* alpha-cristobalite SiO₂ (101) surface carrying 4.9 × 10¹⁴ single silanols/cm², band of the antisymmetric Hf-N stretch of N bonded to two C and Hf (mixed with the rock of CH3 bonded to N; symmetric N-C stretch of CH3 bonded to N; one mode per cell) at the reacting site after the step La-O-H* + Hf(NMe2)4 → La-O-Hf(NMe2)3* + HNMe2 (earlier: LaCp3 binds at O-H and loses Cp as CpH, then H2O replaces the grafted group's Cp with OH, releasing CpH (twice)), cell covering 1.6 square nanometres: rev-vdW-DF2 (remark: such values missed their lab check in r2SCAN+rVV10; other bonds also changed, which the equation doesn't show; the product may have lower forms) harm. freq. 527 cm⁻¹
* monoclinic ZrO2 (P21/c), Ge on Zr's site next to Nb on Zr's site, charge -2, spin 1/2, about C1 symmetry, nucleus: Nb with 7 O at 2.00 to 2.28 Å, part of the defect and with the most spin: DFT-HSE06 (remark: transition-metal guests' couplings missed their lab check; much of the isotropic part may be the PAW potential's error; the PAW potential put a test molecule's isotropic part far off; the orbital term is left out, and may be large) isotropic HFCC of niobium-93 -255 MHz
* rhombohedral BaO₃Ti, beryllium replacing titanium: DFT-HSE06 (remark: the host's gap is unsure) (+2/+1) double donor level above the valence band 1.04 eV, (+2/+1) double donor level below the conduction band 3.12 eV
* dissociation of adsorbed SiHCl₃ into adsorbed SiCl₃ and adsorbed H on the Si-terminated (011) surface of PtSi (b < a < c setting) precovered with 5.1 F per nm², 1.58 nm² of surface per periodic cell: harmonic transition-state theory on RPBE//rev-vdW-DF2 (remark: may be too fast, as any rise to the separated fragments isn't counted; the reactant is unbound in this method, so this means little) log₁₀ of the forward rate constant kf (s⁻¹) at 200 °C -1.7, log₁₀ of the forward rate constant kf (s⁻¹) at 300 °C 0.7, log₁₀ of the forward rate constant kf (s⁻¹) at 400 °C 2.3
* polar Pca2₁ Hf₀.₅Zr₀.₅O₂ with cation-site fractions of 3.12% Ga and 3.12% P, cell and ions relaxed to zero stress, single Hf₁₅Zr₁₅GaPO₆₄ SQS cell, single-domain state, 1 along the long axis, 3 along P measured from the fluorite phase: DFT (LDA) (remark: not checked against measurements) elastic constant C44 80 GPa, elastic constant C55 80 GPa, elastic constant C66 115 GPa
* amorphous Ga-Zn-O with Ga:Zn = 5:1, O atom (bonded to 3 Ga; 3.43 Å from the defect) at interstitial H (charge +1; as a hydroxyl; nearest metals Ga at 2.4 Å, Ga at 2.4 Å, Ga at 2.8 Å, Zn at 2.9 Å and Ga at 3.0 Å): DFT-r2SCAN (remark: such values missed their lab check; a learned potential made the glass) electric quadrupole coupling constant C_Q of the O-17 nucleus 6.28 MHz, quadrupolar asymmetry 0.14
* amorphous Al2O3 with 7.2 F per nm², ligand transfer F* + HCOOH → HCOO* + HF, which hands HCOO to a top Al atom (originally bonded to 2 O and 2 F), 1.11 nm² cell: r2SCAN+rVV10 (remark: one patch of a glass that a learned potential made; the ligand ends on another atom; the surface is metastable, as it has a lower form) ΔZPE of reaction (separated reactants → separated products) -0.06 eV
* O vacancy near the interface of Hf₀.₅Zr₀.₅O₂/SiO₂ on the (001) surface of Si, 0.9 Å deep in amorphous SiO₂, measured from interface 2, its first interface with Hf₀.₅Zr₀.₅O₂, at a site with 1 Si and 1 Zr nearest neighbours: TASK (remark: one site in one model; one charge is only metastable; the same calculation in HSE06 missed its lab check) (+1/0) charge transition level above the Si VBM -0.18 eV
* PdSi (Pnma), unsupported nanowire of diameter 0.87 nm with its axis along [010], made, 14 atoms per unit cell, composition Pd₇Si₇: PBEsol + non-self-consistent spin-orbit coupling on rescaled r2SCAN geometries density of states at the Fermi level 0.538 states/(eV atom)
* aqueous cleavage of the Si-Si bond of SiH(OSiH3)2-SiH3 (a cluster model of silicon's native oxide) by HF with H3O⁺, 3 additional explicit water molecules, 1 M preassociated etchant, associative pathway: ωB97M-V/C-PCM//B3LYP-D4 (remark: this method missed its lab check) effective activation Gibbs energy at 25 °C (maximum rise above the lowest preceding minimum, reactants included) 146.0 kJ/mol, lg(k/s⁻¹) per bond from Eyring theory at 25 °C and c(preassociated etchant) = 1 mol/L -12.8
* fluorinated rutile SnO2(110), with 9.3 F per nm², ligand transfer F* + Hhfac → hfac* + HF, which hands hfac to a top Sn atom (originally bonded to 5 O and 1 F), 1.29 nm² cell: r2SCAN+rVV10 (remark: not checked against measurements; its electronic state is in doubt; sensitive to the slab's thickness) ΔEr from isolated reactants to desorbed products 0.45 eV, energy of the desorbed gaseous product relative to its adsorbed state 0.45 eV
* F on O's site in amorphous In-Ga oxide (In:Ga = 1:5), at an O site originally bonded to Ga at 1.84 Å, Ga at 1.90 Å, Ga at 1.98 Å: DD-PBE0 (remark: a learned potential made the glass; not checked against measurements; one site in one model; one of its charges may have a lower form) (+1/-1) transition level below the conduction band -0.41 eV